Relaxed structures from a DFT study of interstitial Li at the B core of the 30° Shockley partial in BAs (F-43m)

They can include metastable forms and reference structures, such as a clean host or a free molecule. Learned potentials proposed many of the starting structures, and made any amorphous part.

The defect in the dipole's cell (As288B288Li, charge +3), relaxed in r2SCAN:
577
Lattice="18.0959 -16.6167 0.8433 17.1672 16.6167 -0.6945 0 0 13.5337" pbc="T T T"
As 10.553 7.947 -0.268
As 22.315 7.94 -0.15
B 12.527 8.631 -0.17
B 24.256 8.639 -0.213
B 14.576 3.105 -0.057
As 14.524 5.178 -0.116
As 20.394 5.18 -0.096
B 16.48 5.864 -0.094
B 22.334 5.877 -0.14
As 16.462 7.939 -0.108
B 18.416 8.624 -0.105
As 12.547 10.715 -0.15
As 18.423 10.698 -0.081
B 14.521 11.395 -0.09
B 20.374 11.383 -0.101
As 18.505 2.415 -0.022
B 20.441 3.11 -0.049
As 14.574 13.472 -0.018
As 20.401 13.456 -0.044
B 16.546 14.167 0.002
As 16.661 -0.351 0.088
B 12.798 0.334 0.078
B 18.592 0.341 0.067
B 22.656 -2.414 0.225
As 10.904 -0.385 0.152
B 10.939 -2.47 0.257
As 24.711 -5.858 0.38
B 9.051 -5.301 0.401
As 9.051 -3.28 0.396
As 26.688 -3.027 0.423
As 7.088 -5.934 0.496
B 26.684 -5.14 0.471
B 5.174 -2.472 0.604
As 5.227 -0.37 0.739
B 28.716 -2.398 0.774
B 3.342 0.354 0.826
As 34.777 -0.354 0.971
B 32.859 0.355 1.021
As 3.548 2.437 1.01
B 5.552 3.112 1.083
As 28.905 -0.329 1.184
As 5.596 5.191 1.159
B 29.132 3.197 1.302
As 29.148 5.246 1.328
B 7.581 5.854 1.322
B 25.251 5.915 1.446
B 9.566 8.656 1.39
As 9.647 2.366 1.499
As 27.194 2.567 1.522
As 11.562 5.17 1.494
As 23.319 5.197 1.538
As 13.515 7.944 1.537
As 25.238 7.964 1.45
As 21.43 2.422 1.643
B 11.606 3.091 1.564
B 23.357 3.13 1.584
As 17.466 5.177 1.607
B 13.527 5.864 1.557
B 19.414 5.865 1.596
As 19.393 7.935 1.583
B 15.479 8.628 1.579
B 21.34 8.621 1.553
As 15.493 10.705 1.605
As 21.339 10.686 1.572
B 17.455 11.392 1.62
As 8.093 -0.562 1.745
B 21.531 0.35 1.729
As 15.572 2.414 1.66
B 17.517 3.104 1.658
As 17.499 13.469 1.685
B 19.455 14.163 1.673
B 17.754 -13.473 1.846
As 13.746 -0.359 1.804
As 19.597 -0.349 1.76
As 25.387 -0.309 1.764
B 9.903 0.314 1.81
B 15.677 0.341 1.771
As 15.798 -14.17 1.86
As 17.803 -11.399 1.912
B 19.764 -10.712 1.927
B 15.87 -7.943 1.949
As 15.853 -5.874 1.937
B 17.8 -5.185 1.926
As 17.752 -3.112 1.875
B 13.838 -2.432 1.888
B 19.698 -2.422 1.872
B 13.923 -10.694 1.962
As 13.924 -8.631 1.98
As 19.782 -8.635 1.953
B 21.747 -7.951 1.995
As 21.739 -5.872 1.976
B 11.946 -5.209 1.992
B 23.703 -5.178 2.038
As 11.912 -3.141 1.951
As 23.666 -3.099 1.967
B 25.623 -2.371 2.027
As 25.695 -8.663 2.14
B 10.024 -7.978 2.079
As 10.014 -5.928 2.086
B 8.068 -2.568 2.078
As 27.679 -5.86 2.208
B 6.116 -5.253 2.211
As 6.127 -3.2 2.248
B 27.17 0.574 2.183
B 29.665 -5.204 2.376
B 6.345 0.319 2.409
As 29.712 -3.126 2.457
B 31.711 -2.444 2.524
As 2.386 -0.359 2.5
B 0.466 0.351 2.55
As 31.914 -0.357 2.701
B 30.041 0.36 2.805
As 6.555 2.387 2.768
As 30.091 2.461 2.938
B 28.171 5.925 3.04
B 8.577 3.028 3.095
As 8.578 5.138 3.058
As 26.206 5.3 3.137
As 10.553 7.949 3.117
B 26.196 3.295 3.164
B 10.553 5.851 3.151
B 22.341 5.875 3.243
As 22.318 7.939 3.233
B 12.526 8.633 3.216
B 24.264 8.629 3.171
As 12.544 10.718 3.239
As 12.617 2.403 3.305
As 24.318 2.461 3.281
B 14.571 3.102 3.328
B 20.448 3.108 3.334
As 14.521 5.176 3.268
As 20.399 5.179 3.286
B 16.478 5.864 3.289
As 16.461 7.939 3.275
B 18.417 8.625 3.278
As 18.426 10.699 3.301
B 14.518 11.397 3.298
B 20.38 11.386 3.281
As 20.416 13.46 3.336
B 18.613 0.342 3.445
B 24.357 0.375 3.397
As 18.512 2.415 3.36
As 14.567 13.474 3.374
B 16.538 14.167 3.392
As 18.706 -14.174 3.529
As 16.679 -0.35 3.467
As 22.473 -0.339 3.457
B 12.739 0.333 3.482
B 14.857 -13.462 3.578
B 20.68 -13.477 3.55
As 14.887 -11.391 3.635
As 20.736 -11.402 3.621
B 16.836 -10.705 3.613
As 16.847 -8.632 3.637
B 18.801 -7.947 3.641
As 18.786 -5.873 3.627
B 14.871 -5.19 3.629
B 20.742 -5.187 3.648
As 14.827 -3.119 3.581
As 20.694 -3.113 3.589
B 10.925 -2.458 3.644
B 16.763 -2.423 3.555
B 22.643 -2.409 3.612
As 10.807 -0.392 3.557
B 22.712 -10.724 3.681
As 11.005 -8.646 3.747
As 22.735 -8.639 3.703
B 12.947 -7.949 3.683
As 12.931 -5.886 3.673
B 24.708 -7.954 3.799
As 24.714 -5.858 3.763
B 9.026 -5.237 3.79
As 9.012 -3.169 3.789
As 26.706 -3.039 3.802
As 7.086 -5.93 3.881
B 26.69 -5.144 3.853
B 5.204 -2.476 3.985
B 27.229 0.565 4.006
B 28.737 -2.396 4.135
As 5.342 -0.389 4.097
B 3.414 0.344 4.18
As 34.754 -0.355 4.381
As 28.987 -0.322 4.428
B 32.831 0.353 4.437
As 3.562 2.431 4.384
B 5.559 3.106 4.455
As 5.6 5.188 4.537
As 27.216 2.514 4.728
B 29.136 3.196 4.651
As 29.148 5.242 4.701
B 7.583 5.853 4.703
B 9.565 8.659 4.775
As 9.62 2.356 4.889
B 11.593 3.082 4.95
As 11.556 5.164 4.879
As 23.315 5.2 4.932
B 13.524 5.86 4.94
B 25.248 5.919 4.859
As 13.514 7.94 4.92
As 25.237 7.967 4.854
B 21.338 8.62 4.936
As 25.525 -0.283 5.009
As 15.575 2.414 5.04
As 21.426 2.423 5.036
B 17.519 3.104 5.039
B 23.35 3.133 4.975
As 17.467 5.177 4.989
B 19.414 5.864 4.977
As 19.392 7.934 4.966
B 15.479 8.625 4.962
As 15.495 10.703 4.987
As 21.336 10.683 4.957
B 17.457 11.391 5.002
B 15.687 0.341 5.14
B 21.512 0.349 5.136
As 17.504 13.467 5.065
B 19.462 14.162 5.051
B 17.75 -13.472 5.236
As 13.763 -0.359 5.168
As 19.586 -0.348 5.163
B 9.796 0.302 5.248
As 15.792 -14.171 5.253
As 17.801 -11.398 5.297
B 13.922 -10.694 5.341
B 19.763 -10.71 5.312
As 19.783 -8.633 5.337
B 15.87 -7.944 5.333
As 15.852 -5.874 5.322
B 17.799 -5.185 5.31
As 11.916 -3.142 5.327
As 17.75 -3.113 5.26
As 23.681 -3.083 5.343
B 13.842 -2.432 5.265
B 19.695 -2.422 5.258
As 13.924 -8.631 5.364
B 21.748 -7.948 5.379
As 10.016 -5.93 5.45
As 21.743 -5.866 5.359
B 11.948 -5.21 5.37
B 23.709 -5.169 5.418
B 25.646 -2.349 5.385
As 25.696 -8.663 5.523
B 10.024 -7.979 5.452
B 8.041 -2.562 5.545
As 27.676 -5.857 5.594
B 6.111 -5.258 5.599
As 6.113 -3.208 5.648
B 29.657 -5.192 5.764
As 29.696 -3.106 5.847
B 6.232 0.337 5.849
B 31.69 -2.435 5.914
As 8.034 -0.558 5.911
As 2.417 -0.359 5.861
B 0.498 0.352 5.915
As 31.809 -0.342 6.112
B 29.858 0.385 6.206
As 6.529 2.398 6.163
As 30.036 2.467 6.323
As 8.573 5.14 6.444
B 28.176 5.912 6.42
B 8.566 3.034 6.482
B 26.267 3.119 6.513
As 26.242 5.204 6.51
B 10.551 5.85 6.535
As 10.553 7.948 6.499
B 22.333 5.878 6.626
As 22.314 7.94 6.617
B 12.527 8.632 6.596
B 24.255 8.64 6.554
As 12.546 10.717 6.617
B 24.51 0.382 6.731
As 12.627 2.404 6.684
As 18.504 2.415 6.745
As 24.345 2.442 6.651
B 14.576 3.105 6.71
B 20.439 3.11 6.718
As 14.524 5.178 6.651
As 20.394 5.181 6.671
B 16.48 5.864 6.672
As 16.462 7.939 6.659
B 18.416 8.624 6.662
As 18.423 10.698 6.686
B 14.521 11.396 6.677
B 20.374 11.383 6.666
As 14.573 13.473 6.748
As 20.401 13.456 6.723
As 22.556 -0.338 6.815
B 12.798 0.334 6.845
B 18.59 0.341 6.832
B 16.545 14.167 6.769
As 18.717 -14.174 6.908
B 20.688 -13.478 6.928
B 16.757 -2.424 6.939
As 10.904 -0.385 6.919
As 16.66 -0.351 6.854
B 14.829 -13.47 6.964
As 14.877 -11.396 7.018
As 20.74 -11.403 7.001
B 16.83 -10.709 6.997
As 16.845 -8.634 7.021
B 18.8 -7.947 7.024
As 18.788 -5.872 7.01
B 14.866 -5.19 7.013
B 20.745 -5.184 7.031
As 14.821 -3.119 6.966
As 20.701 -3.108 6.97
B 10.939 -2.47 7.024
B 22.656 -2.409 6.99
B 22.715 -10.727 7.063
As 10.999 -8.647 7.13
As 22.736 -8.641 7.085
B 12.943 -7.952 7.067
As 12.925 -5.887 7.057
As 24.712 -5.856 7.146
B 24.708 -7.954 7.181
B 9.05 -5.3 7.168
B 26.683 -5.135 7.238
As 9.051 -3.28 7.163
As 26.689 -3.022 7.187
As 7.087 -5.933 7.263
B 5.174 -2.472 7.371
B 28.707 -2.378 7.539
As 5.227 -0.37 7.506
B 3.343 0.354 7.593
As 34.777 -0.354 7.737
B 32.859 0.354 7.787
As 3.549 2.437 7.776
B 5.552 3.112 7.85
As 28.855 -0.299 7.925
As 5.596 5.191 7.926
B 29.117 3.188 8.063
As 29.142 5.238 8.092
B 7.581 5.854 8.088
As 27.184 2.522 8.249
B 25.249 5.916 8.207
As 25.237 7.965 8.216
B 9.566 8.657 8.157
As 9.647 2.366 8.266
B 11.606 3.091 8.331
B 23.354 3.131 8.343
As 11.562 5.17 8.261
As 23.318 5.198 8.304
B 13.527 5.864 8.323
As 13.515 7.944 8.304
B 15.479 8.628 8.346
B 21.339 8.622 8.32
As 21.339 10.686 8.339
As 15.572 2.414 8.427
As 21.429 2.423 8.408
B 17.517 3.104 8.425
As 17.466 5.177 8.374
B 19.413 5.865 8.363
As 19.393 7.935 8.35
As 15.493 10.706 8.371
B 17.455 11.392 8.387
B 19.455 14.163 8.44
As 8.093 -0.562 8.512
As 19.595 -0.349 8.525
As 25.399 -0.298 8.504
B 15.676 0.341 8.538
B 21.527 0.35 8.488
As 17.499 13.469 8.452
As 15.798 -14.171 8.625
B 17.753 -13.473 8.613
As 17.751 -3.113 8.641
B 19.697 -2.422 8.637
As 13.745 -0.359 8.571
B 9.903 0.314 8.577
As 17.803 -11.399 8.678
B 13.918 -10.697 8.728
B 19.764 -10.713 8.694
As 13.922 -8.633 8.746
As 19.782 -8.635 8.72
B 15.869 -7.945 8.716
As 15.852 -5.875 8.704
As 21.739 -5.871 8.742
B 17.799 -5.186 8.692
As 11.912 -3.141 8.718
As 23.667 -3.096 8.73
B 13.838 -2.432 8.655
B 10.023 -7.978 8.845
B 21.747 -7.951 8.761
B 11.946 -5.21 8.759
B 23.702 -5.176 8.804
B 8.068 -2.568 8.845
B 25.619 -2.362 8.785
As 25.695 -8.663 8.906
As 10.014 -5.928 8.852
B 27.167 0.57 8.935
As 27.679 -5.86 8.972
B 6.116 -5.253 8.978
As 6.127 -3.2 9.015
B 29.663 -5.199 9.14
As 29.708 -3.118 9.215
B 6.346 0.319 9.176
B 31.709 -2.442 9.289
As 2.386 -0.359 9.267
B 0.466 0.351 9.316
As 31.907 -0.356 9.462
B 30.03 0.355 9.541
As 6.555 2.387 9.535
As 30.09 2.457 9.693
As 8.578 5.138 9.824
B 28.171 5.925 9.803
B 8.577 3.028 9.862
B 26.195 3.293 9.887
As 26.206 5.298 9.896
B 10.553 5.851 9.918
As 10.553 7.949 9.883
B 24.264 8.629 9.937
As 24.317 2.463 10.037
As 14.521 5.176 10.035
B 22.341 5.875 10.008
As 16.461 7.939 10.041
As 22.318 7.939 10
B 12.526 8.633 9.981
B 18.417 8.625 10.045
As 12.544 10.72 10.003
B 20.38 11.386 10.048
B 24.343 0.377 10.123
As 12.617 2.403 10.072
As 18.511 2.415 10.127
B 14.571 3.102 10.095
B 20.448 3.108 10.1
As 20.399 5.179 10.053
B 16.478 5.864 10.056
As 18.426 10.699 10.068
B 14.518 11.397 10.065
As 14.567 13.475 10.138
As 20.416 13.461 10.103
As 16.679 -0.35 10.234
As 22.464 -0.34 10.216
B 12.739 0.333 10.25
B 18.613 0.342 10.211
B 16.538 14.167 10.159
As 18.706 -14.174 10.296
B 14.855 -13.462 10.341
B 20.68 -13.477 10.317
As 14.826 -3.119 10.348
B 16.763 -2.424 10.321
As 10.807 -0.392 10.324
As 14.886 -11.392 10.399
As 20.736 -11.402 10.387
B 16.835 -10.706 10.379
B 22.712 -10.724 10.448
As 16.846 -8.633 10.404
B 12.947 -7.95 10.449
B 18.8 -7.947 10.407
As 12.931 -5.887 10.44
As 18.786 -5.873 10.393
B 14.871 -5.19 10.395
B 20.741 -5.188 10.414
As 20.692 -3.114 10.355
B 10.925 -2.458 10.411
B 22.64 -2.411 10.375
As 11.005 -8.646 10.513
As 22.734 -8.64 10.469
As 24.713 -5.86 10.528
B 24.708 -7.956 10.565
As 7.086 -5.93 10.648
B 9.026 -5.237 10.557
B 26.689 -5.148 10.617
As 9.012 -3.169 10.556
As 26.703 -3.044 10.56
B 5.204 -2.476 10.752
B 27.228 0.564 10.761
B 28.733 -2.405 10.9
As 5.342 -0.389 10.864
B 3.414 0.344 10.947
As 34.753 -0.354 11.146
As 28.995 -0.332 11.176
B 32.829 0.354 11.197
As 3.562 2.431 11.151
B 5.559 3.106 11.222
As 5.6 5.188 11.304
B 29.149 3.202 11.408
As 27.222 2.55 11.456
As 29.153 5.248 11.465
B 7.583 5.852 11.47
B 9.565 8.657 11.542
As 11.556 5.164 11.646
B 25.249 5.917 11.62
As 25.238 7.966 11.62
As 25.466 -0.322 11.734
As 9.62 2.356 11.656
B 11.593 3.082 11.717
B 23.351 3.132 11.736
As 23.316 5.2 11.698
B 13.524 5.86 11.707
B 19.414 5.864 11.744
As 13.514 7.94 11.687
As 19.392 7.934 11.733
B 15.479 8.625 11.729
B 21.338 8.619 11.703
As 21.336 10.683 11.724
As 15.575 2.414 11.807
As 21.426 2.423 11.802
B 17.519 3.104 11.806
As 17.467 5.177 11.756
As 15.495 10.703 11.753
B 17.457 11.391 11.769
As 17.504 13.467 11.831
B 19.462 14.163 11.818
As 13.763 -0.359 11.935
As 19.586 -0.349 11.929
B 15.687 0.341 11.907
B 21.511 0.349 11.9
As 15.791 -14.171 12.016
B 17.749 -13.472 12.002
As 17.75 -3.113 12.027
B 13.842 -2.432 12.032
B 19.695 -2.422 12.025
B 9.796 0.302 12.015
As 17.8 -11.399 12.063
B 13.925 -10.691 12.107
B 19.762 -10.711 12.079
As 13.925 -8.629 12.13
As 19.782 -8.634 12.104
B 21.747 -7.95 12.146
B 15.871 -7.943 12.1
As 15.852 -5.874 12.089
As 21.741 -5.87 12.125
B 11.948 -5.21 12.137
B 17.799 -5.185 12.077
As 11.916 -3.142 12.094
As 23.671 -3.096 12.109
B 25.637 -2.372 12.146
B 10.024 -7.979 12.218
As 10.016 -5.93 12.216
B 23.706 -5.177 12.185
As 25.696 -8.664 12.289
B 8.041 -2.562 12.312
As 27.676 -5.859 12.359
B 6.111 -5.258 12.366
As 6.113 -3.208 12.415
B 29.658 -5.196 12.53
As 29.699 -3.112 12.61
As 2.417 -0.359 12.627
B 6.232 0.337 12.616
B 31.692 -2.437 12.68
As 8.034 -0.558 12.677
B 0.497 0.352 12.681
As 31.817 -0.344 12.876
As 6.529 2.398 12.93
B 29.867 0.382 12.966
As 30.04 2.471 13.088
B 8.566 3.034 13.249
As 8.573 5.139 13.211
B 28.181 5.914 13.186
Li 27.083 0.723 13.29
B 26.268 3.134 13.284
As 26.244 5.214 13.276
B 10.551 5.85 13.302
As 24.342 2.445 13.418
B 24.496 0.375 13.502
As 12.627 2.404 13.451
As 22.547 -0.344 13.584
As 18.717 -14.174 13.675
B 14.834 -13.469 13.73
B 20.688 -13.478 13.695
As 14.821 -3.119 13.733
As 20.7 -3.11 13.737
B 16.758 -2.424 13.706
As 14.878 -11.394 13.785
As 20.74 -11.403 13.768
B 16.831 -10.709 13.764
B 22.715 -10.727 13.829
As 16.845 -8.634 13.788
B 12.945 -7.952 13.833
B 18.8 -7.947 13.791
As 12.926 -5.887 13.824
As 18.788 -5.872 13.777
B 14.867 -5.19 13.78
B 20.745 -5.185 13.798
As 11 -8.646 13.897
As 22.736 -8.642 13.852
B 24.709 -7.956 13.948
